MoPd [R3̄m] was studied in WC (remark: doubtful: it includes the strain energy of another functional's geometry), where its energy per atom referenced to the Pmma structure equals 122.0 meV/atom.

B2 TiPt was studied in HSE06 hybrid DFT (remark: doubtful: it includes the strain energy of another functional's geometry), where its energy per atom referenced to the Pmma structure equals 189.3 meV/atom.